Compound	System	Theory	Remark	Activation energy E$_{a}$ [eV]	ΔE‡_rev (adsorbed products) [eV]
Ge(111)-2×2 with adatoms, otherwise clean	reaction Cl* + H* → HCl(g) (recombinative desorption) at an adatom and the nearest rest atom (Ge-Cl and Sn-H), 1.66 nm² simulation cell	rev-vdW-DF2//r²SCAN+rVV10	r2SCAN+rVV10 missed its lab check on barriers	0.82	0.29